Calculated properties

compound	case	method	remark	result
loss of H⁺ and H2O from [Zr(C2H5NO2)(OH)2(H2O)4]²⁺ to give [Zr(C2H4NO2)(OH)2(H2O)3]⁺ in aqueous solution	ligand, in any protonation state: glycinate	DLPNO-CCSD(T)/CBS//B3LYP-D4 plus ωB97M-V/SMD solvation with no outer waters and a literature proton hydration energy	the same calculation in ωB97M-V/SMD missed its lab check; the method's mean absolute error on like measurements is 4.4 log units	−log Ka at 25 °C -1.0
the aqueous equilibrium [Ag(C2H3O2)(H2O)2] ⇌ [Ag(C2H3O2)(OH)]⁻ + H2O + H⁺	ligand, in any protonation state: acetate	ωB97M-V/SMD//B3LYP-D4 with 12 explicit outer waters	this method missed its lab check; the method's mean absolute error on like measurements is 1.6 log units	−log Ka at 25 °C 12.4; ΔG° of reaction at 25 °C 70.7 kJ/mol
the aqueous equilibrium [Sn(C2O4)(H2O)2] ⇌ [Sn(C2O4)(OH)]⁻ + H2O + H⁺	ligand, in any protonation state: oxalate	LC-ωPBE-D3(BJ)/SMD//B3LYP-D4 with no outer waters and a literature proton hydration energy	the same calculation in ωB97M-V/SMD missed its lab check; the method's mean absolute error on like measurements is 4.1 log units	−log Ka at 25 °C 3.9
aqueous dissociation step [CeF5(H2O)2]⁻ = [CeF5(OH)]²⁻ + H2O + H⁺	-	PBE0-D3(BJ)/SMD//B3LYP-D4 with 12 explicit outer waters	the same calculation in ωB97M-V/SMD missed its lab check; the method's mean absolute error on like measurements is 2.2 log units	−log Ka at 25 °C 6.6